Simulation summary

compound, space group, theory, result
rubidium indium gallium iodide (RbInGa2I8), No. 147, r2SCAN+rVV10, mean Bader basin volume (Rb) 35.5 Å³; mean Bader basin volume (In) 32.4 Å³; mean Bader basin volume (Ga) 15.4 Å³; mean Bader basin volume (I) 52.2 Å³
Ca2Ag4Al5 intermetallic, No. 69, r2SCAN, mean Bader basin volume (Ca) 14.6 Å³; mean Bader basin volume (Ag) 27.4 Å³; mean Bader basin volume (Al) 16.8 Å³
Ca4SiN4, No. 14, r2SCAN, mean Bader basin volume (Ca) 13.2 Å³; mean Bader basin volume (Si) 3.7 Å³; mean Bader basin volume (N) 19.3 Å³
Au8In2Si, Cm, r2SCAN, mean Bader basin volume (Au) 20.6 Å³; mean Bader basin volume (In) 16.9 Å³; mean Bader basin volume (Si) 11.1 Å³